Calculated properties

According to DFT (r2SCAN), In3Zn10Au14Li in P63/mmc, #194 has a formation energy from the elements of -0.24 eV atom⁻¹.